According to PET-MAD-S 1.6 (machine-learned potential), Pb3MgSe2Te2 (space group R3m) has an average volume per atom of 30.0 Å³/atom.